[PBEsol] Pd2Ni5IrSi8 in Cm: density = 7.455 g/cm³, mean distance to the nearest neighbour = 2.312 Å, lattice constant a = 10.56 Å, lattice constant b = 6.705 Å, lattice constant c = 7.824 Å, β of the conventional cell = 132.1 °
[PW91] Sc2AlN3 in P-3m1, (10-10) surface, 8.1 Å film (remark: doubtful: it includes the strain energy of another functional's geometry): surface energy = 2.91 J/m²
[PBEsol] Pb₂HfZrO₆ in No. 99: energy of mixing from PbHfO3 and PbZrO3 in the P4mm structure = 0.823 meV/atom
[LDA] normal spinel Mg2SnO4 in Fd-3m: highest zone-centre vibration of the computed cell = 704.3 cm⁻¹
[PBE] ZrPtSi2 in Pmc21, (010) surface, 6.9 Å film (remark: doubtful: it includes the strain energy of another functional's geometry): surface energy = 2.30 J/m²
[PBEsol+D3(BJ)] BiSbSeTe2 in P21/m, sheet, 1 layer: ionization energy = 5.35 eV
[HSE06@PBE] AlInN₂ in No. 26: calculated band gap = 2.47 eV; vs observed: Al0.5In0.5N (alloy, wurtzite, P63mc): optical gap = 2.56 eV (film, sputtered on sapphire, degenerate n-type 10^20-10^21 cm-3, Burstein-Moss shifted)
[PBEsol] SiGe2N4 in P21/m, neutral N vacancy (site 3 of 4), 28-atom cell: mean outward shift of the defect site's first shell of neighbours = -0.116 Å, largest shift of a host atom = 0.368 Å
[PBEsol] SiSn in No. 156, Mg_{Sn} (site 4 of 6), 1 in 18: substitution energy = 1.00 eV
[LDA] AlIn₂GaN₄ in No. 111: elastic Debye temperature = 509.0 K
[WC] rock-salt PbSe in Fm-3m, (001) surface, 12.3 Å film: surface energy = 0.23 J/m²
[PBE] rock-salt manganese monoxide in No. 225, (001) surface, 11.1 Å film (remark: not the ground state): work function = 3.12 eV
[PBEsol] β-Sn3N4 in P63/m, (0001) surface, 3.4 Å film: surface energy = 0.90 J/m²
[PBE] LiZn₃ in No. 194, neutral Zn_{Li}, 24-atom cell, Zn-rich: formation energy = -0.08 eV
[PBE] GaAl2N3 in R3, neutral Al vacancy (site 1 of 2), 48-atom cell: net spin moment of the cell = 3.001 μB, largest spin moment on one atom = 0.427 μB
[PBEsol] Ag2In5 in C2/m, (001) surface, 7.1 Å film: surface energy = 0.54 J/m²